r²SCAN+rVV10 run on α-cristobalite SiO2(101) slab with 4.9 single Si–OH groups per square nanometer of surface, reaction Ge-O-H* + SiH3(NiPr2) → Ge-O-SiH3* + HNiPr2 (next cycle's ligand exchange; following O-H* + GeCl4 → O-GeCl3* + HCl and then O-GeCl3* + H2O → O-GeCl2(OH)* + HCl and then O-GeCl2(OH)* + H2O → O-GeCl(OH)2* + HCl and then O-GeCl(OH)2* + H2O → O-Ge(OH)3* + HCl; the grafted Ge is bonded to one O of the surface), 1.63 nm² cell finished: ZPE correction to E_ads (before reaction) = -0.03 eV, ΔZPE (separated reactants → separated products) = 0.02 eV